Calculated properties

formula & symmetry & system & functional & remark & theoretical energy gap [eV] & experiment \\
\hline
cubic Ca$_{2}$CrReO$_{6}$ & Fm$\bar{3}$m & - & SCAN & doubtful & 0.00 & - \\
monoclinic Pb$_{3}$SnO$_{4}$ & Pm & - & HSE06 & - & 2.44 & - \\
cubic NaLiSe & F$\bar{4}$3m & - & HSE06@PBE & - & 3.35 & - \\
C & Fd-3m & (110) surface, 12.6 Å film, hydrogen-capped & non-SCC DFTB+LJ (tight binding) & - & 7.90 & bulk C (diamond, Fd-3m): band gap = 5.3 eV (298 K) \\